r²SCAN gives Ca2Pt4Ga3As [P-4m2, #115] an unscreened free-electron (Drude) plasma energy of 3.29 eV, a lowest of the three principal unscreened plasma energies of 1.79 eV, a first (lowest) plasmon energy of 13.42 eV, a −ε1/ε2 at 633 nm of 0.75, a solar-weighted absorptance of an optically thick sample of 35 % and a luminous transmittance of a 10 nm thick film of 31 %.

r²SCAN gives MgNb2Ir3 [P4/mmm, #123] an unscreened free-electron (Drude) plasma energy of 6.17 eV, a lowest of the three principal unscreened plasma energies of 5.32 eV, a first (lowest) plasmon energy of 23.43 eV, a solar-weighted absorptance of an optically thick sample of 38 %, a luminous transmittance of a 10 nm thick film of 15 % and a hyperbolic bandwidth of 0.00 eV.

r²SCAN gives Ti2Ta [P6/mmm, #191] an unscreened free-electron (Drude) plasma energy of 3.56 eV, a lowest of the three principal unscreened plasma energies of 3.22 eV, a first (lowest) plasmon energy of 9.42 eV, a solar-weighted absorptance of an optically thick sample of 41 %, a luminous transmittance of a 10 nm thick film of 18 % and a hyperbolic bandwidth of 0.00 eV.

r²SCAN gives Hf2PtAl2 [P4/mbm, #127] an unscreened free-electron (Drude) plasma energy of 2.50 eV, a lowest of the three principal unscreened plasma energies of 2.32 eV, a first (lowest) plasmon energy of 16.50 eV, a solar-weighted absorptance of an optically thick sample of 50 %, a luminous transmittance of a 10 nm thick film of 21 % and a hyperbolic bandwidth of 0.00 eV.

r²SCAN predicts that Ca2Cu3GaGe4 [P-4m2] has an unscreened free-electron (Drude) plasma energy of 4.85 eV, a lowest of the three principal unscreened plasma energies of 2.05 eV, a first (lowest) plasmon energy of 14.74 eV, a solar-weighted absorptance of an optically thick sample of 44 %, a luminous transmittance of a 10 nm thick film of 26 % and a hyperbolic bandwidth of 0.13 eV.

r²SCAN predicts that ScNi2Zn4 [I4/mmm, #139] has an unscreened free-electron (Drude) plasma energy of 4.32 eV, a lowest of the three principal unscreened plasma energies of 3.70 eV, a first (lowest) plasmon energy of 13.71 eV, a −ε1/ε2 at 633 nm of 0.18, a solar-weighted absorptance of an optically thick sample of 41 % and a luminous transmittance of a 10 nm thick film of 28 %.

r²SCAN predicts that Mg17Al12 [I-43m, #217] has an unscreened free-electron (Drude) plasma energy of 4.52 eV, a first (lowest) plasmon energy of 13.12 eV, a −ε1/ε2 at 633 nm of 1.4, a solar-weighted absorptance of an optically thick sample of 17 %, a luminous transmittance of a 10 nm thick film of 12 % and an avg. Im ε_inter for λ from 800 to 2500 nm of 95.

r²SCAN gives ScZr2Ge2 [P4/mbm] an unscreened free-electron (Drude) plasma energy of 2.41 eV, a lowest of the three principal unscreened plasma energies of 2.23 eV, a first (lowest) plasmon energy of 16.96 eV, a solar-weighted absorptance of an optically thick sample of 49 %, a luminous transmittance of a 10 nm thick film of 25 % and a hyperbolic bandwidth of 0.00 eV.

r²SCAN predicts that SrNiCuSi2 [I-4m2, #119] has an unscreened free-electron (Drude) plasma energy of 5.45 eV, a lowest of the three principal unscreened plasma energies of 5.25 eV, a first (lowest) plasmon energy of 14.81 eV, a −ε1/ε2 at 633 nm of 0.02, a solar-weighted absorptance of an optically thick sample of 42 % and a luminous transmittance of a 10 nm thick film of 47 %.

r²SCAN predicts that Ti5Ru3 [P4/mmm] has an unscreened free-electron (Drude) plasma energy of 3.91 eV, a lowest of the three principal unscreened plasma energies of 2.08 eV, a first (lowest) plasmon energy of 10.35 eV, a solar-weighted absorptance of an optically thick sample of 42 %, a luminous transmittance of a 10 nm thick film of 12 % and a hyperbolic bandwidth of 0.00 eV.

r²SCAN gives Nb15Mo [Cmmm] an unscreened free-electron (Drude) plasma energy of 7.21 eV, a lowest of the three principal unscreened plasma energies of 6.66 eV, a first (lowest) plasmon energy of 10.71 eV, a −ε1/ε2 at 633 nm of 0.12, a solar-weighted absorptance of an optically thick sample of 31 % and a luminous transmittance of a 10 nm thick film of 20 %.

r²SCAN predicts that Mg8PdPt2 [Immm, #71] has an unscreened free-electron (Drude) plasma energy of 5.46 eV, a lowest of the three principal unscreened plasma energies of 4.02 eV, a first (lowest) plasmon energy of 12.76 eV, a −ε1/ε2 at 633 nm of 1.5, a solar-weighted absorptance of an optically thick sample of 26 % and a luminous transmittance of a 10 nm thick film of 43 %.

r²SCAN predicts that HfTi5 [Immm, #71] has an unscreened free-electron (Drude) plasma energy of 2.42 eV, a lowest of the three principal unscreened plasma energies of 2.28 eV, a first (lowest) plasmon energy of 8.96 eV, a solar-weighted absorptance of an optically thick sample of 41 %, a luminous transmittance of a 10 nm thick film of 18 % and a hyperbolic bandwidth of 0.00 eV.

r²SCAN gives Fe3In2S2 [R-3m, #166] an unscreened free-electron (Drude) plasma energy of 3.49 eV, a lowest of the three principal unscreened plasma energies of 2.48 eV, a first (lowest) plasmon energy of 15.44 eV, a solar-weighted absorptance of an optically thick sample of 51 %, a luminous transmittance of a 10 nm thick film of 38 % and a hyperbolic bandwidth of 0.00 eV.

r²SCAN predicts that WRh3Pt [P-1, #2] has an unscreened free-electron (Drude) plasma energy of 4.12 eV, a lowest of the three principal unscreened plasma energies of 3.59 eV, a −ε1/ε2 at 633 nm of 0.27, a solar-weighted absorptance of an optically thick sample of 28 %, a luminous transmittance of a 10 nm thick film of 9 % and a hyperbolic bandwidth of 0.00 eV.

r²SCAN gives Zr2PdZn [P4/mmm, #123] an unscreened free-electron (Drude) plasma energy of 4.38 eV, a lowest of the three principal unscreened plasma energies of 4.21 eV, a first (lowest) plasmon energy of 13.91 eV, a −ε1/ε2 at 633 nm of 0.33, a solar-weighted absorptance of an optically thick sample of 40 % and a luminous transmittance of a 10 nm thick film of 27 %.

r2SCAN+rVV10 predicts that CaHfSb [P4/nmm, #129] has an unscreened free-electron (Drude) plasma energy of 2.87 eV, a lowest of the three principal unscreened plasma energies of 0.85 eV, a first (lowest) plasmon energy of 14.85 eV, an interband absorption onset energy of 0.55 eV, a solar-weighted absorptance of an optically thick sample of 57 % and a luminous transmittance of a 10 nm thick film of 45 %.

r²SCAN gives MgZr5N6 [C2/m] an unscreened free-electron (Drude) plasma energy of 5.71 eV, a lowest of the three principal unscreened plasma energies of 4.72 eV, a first (lowest) plasmon energy of 2.73 eV, a transparency bandwidth above the plasmon resonance of 0.04 eV, a −ε1/ε2 at 633 nm of 2.7 and a solar-weighted absorptance of an optically thick sample of 30 %.

r²SCAN gives Y2CoGa [Amm2, #38] an unscreened free-electron (Drude) plasma energy of 2.81 eV, a lowest of the three principal unscreened plasma energies of 2.15 eV, a first (lowest) plasmon energy of 13.57 eV, a −ε1/ε2 at 633 nm of 0.26, a solar-weighted absorptance of an optically thick sample of 44 % and a luminous transmittance of a 10 nm thick film of 30 %.

r2SCAN+rVV10 gives KHf2S4 [P2/m, #10] an unscreened free-electron (Drude) plasma energy of 3.05 eV, a lowest of the three principal unscreened plasma energies of 0.61 eV, a first (lowest) plasmon energy of 1.48 eV, a transparency bandwidth above the plasmon resonance of 1.11 eV, a solar-weighted absorptance of an optically thick sample of 68 % and a luminous transmittance of a 10 nm thick film of 91 %.

r²SCAN gives Sr2MgRh4Sn3 [P-4m2] an unscreened free-electron (Drude) plasma energy of 3.70 eV, a lowest of the three principal unscreened plasma energies of 3.48 eV, a first (lowest) plasmon energy of 12.47 eV, a −ε1/ε2 at 633 nm of 0.35, a solar-weighted absorptance of an optically thick sample of 40 % and a luminous transmittance of a 10 nm thick film of 30 %.

r²SCAN gives LaNiZnAl [R3m, #160] an unscreened free-electron (Drude) plasma energy of 3.89 eV, a lowest of the three principal unscreened plasma energies of 3.01 eV, a first (lowest) plasmon energy of 12.78 eV, a −ε1/ε2 at 633 nm of 0.35, a solar-weighted absorptance of an optically thick sample of 40 % and a luminous transmittance of a 10 nm thick film of 33 %.

r²SCAN predicts that TaRhPd [Cmcm] has an unscreened free-electron (Drude) plasma energy of 3.40 eV, a lowest of the three principal unscreened plasma energies of 1.62 eV, a first (lowest) plasmon energy of 11.80 eV, a solar-weighted absorptance of an optically thick sample of 46 %, a luminous transmittance of a 10 nm thick film of 16 % and a hyperbolic bandwidth of 0.00 eV.

r²SCAN gives LaPd4Se2 [P42/mnm, #136] an unscreened free-electron (Drude) plasma energy of 2.68 eV, a lowest of the three principal unscreened plasma energies of 1.85 eV, a first (lowest) plasmon energy of 12.67 eV, a solar-weighted absorptance of an optically thick sample of 50 %, a luminous transmittance of a 10 nm thick film of 28 % and a hyperbolic bandwidth of 0.00 eV.